{"compound": "gas-phase dissociative electron attachment e⁻ + ZrF2(NMe2)2 → ZrF2(NMe2)⁻ + NMe2", "method": "B2GP-PLYP-D3(BJ)//ωB97X-D3(BJ)", "remark": "not checked against measurements", "thermochemical threshold energy at 0 K [eV]": 3.24}
{"compound": "gas-phase dissociative ionization e⁻ + Ir(acac)(CO) → Ir(acac)⁺ + CO + 2 e⁻", "system": "acac: acetylacetonato", "method": "B2GP-PLYP-D3(BJ)//ωB97X-D3(BJ)", "remark": "not checked against measurements", "thermochemical threshold energy at 0 K [eV]": 10.20}
{"compound": "gas-phase dissociative electron attachment e⁻ + TiF(NMe2) → TiF⁻ + NMe2", "method": "CCSD(T)//ωB97X-D3(BJ)", "remark": "not checked against measurements", "thermochemical threshold energy at 0 K [eV]": 2.71}
{"compound": "O⁻ formation from gaseous TaO2F by electron-induced ion-pair dissociation, leaving TaOF⁺", "method": "PBE0-D3(BJ)//ωB97X-D3(BJ)", "remark": "not checked against measurements", "thermochemical threshold energy at 0 K [eV]": 13.43}
{"compound": "reaction Ni(OH)2(g) + e⁻ → Ni(OH)(g) + OH⁻(g)", "method": "PBE0-D3(BJ)//ωB97X-D3(BJ)", "remark": "not checked against measurements", "thermochemical threshold energy at 0 K [eV]": 2.46}
{"compound": "gas-phase dissociative ionization e⁻ + ZnMe(OtBu) → Zn(OtBu)⁺ + CH3 + 2 e⁻", "method": "r2SCAN-D4//ωB97X-D3(BJ)", "remark": "not checked against measurements", "thermochemical threshold energy at 0 K [eV]": 11.02}
{"compound": "dissociative (e,2e) reaction of gas-phase SiF2Br leading to neutral SiFBr and the F⁺ ion", "method": "B2GP-PLYP-D3(BJ)//ωB97X-D3(BJ)", "remark": "not checked against measurements", "thermochemical threshold energy at 0 K [eV]": 21.98}
{"compound": "gas-phase dipolar dissociation e⁻ + Bi(OH) → Bi⁺ + OH⁻ + e⁻", "method": "CCSD(T)//ωB97X-D3(BJ)", "remark": "not checked against measurements; an atom's spin-orbit lowering may be too small", "thermochemical threshold energy at 0 K [eV]": 8.20}
{"compound": "the gas-phase dissociative electron attachment e⁻ + Lu(OH) → Lu + OH⁻", "method": "PBE0-D3(BJ)//ωB97X-D3(BJ)", "remark": "not checked against measurements; an atom's spin-orbit lowering may be too small", "thermochemical threshold energy at 0 K [eV]": 4.26}
{"compound": "gas-phase dissociative ionization e⁻ + Ga(allyl)Me2 → GaMe2 + allyl⁺ + 2 e⁻", "method": "B2GP-PLYP-D3(BJ)//ωB97X-D3(BJ)", "remark": "not checked against measurements", "thermochemical threshold energy at 0 K [eV]": 10.56}
{"compound": "H⁻ formation from gaseous MnH(CO) by electron-induced ion-pair dissociation, leaving Mn(CO)⁺", "method": "B2GP-PLYP-D3(BJ)//ωB97X-D3(BJ)", "remark": "not checked against measurements; spin-contaminated", "thermochemical threshold energy at 0 K [eV]": 8.20}
{"compound": "Br⁻ formation from gaseous RuBr2(CO)3 by electron-induced ion-pair dissociation, leaving RuBr(CO)3⁺", "method": "B2GP-PLYP-D3(BJ)//ωB97X-D3(BJ)", "remark": "not checked against measurements", "thermochemical threshold energy at 0 K [eV]": 7.33}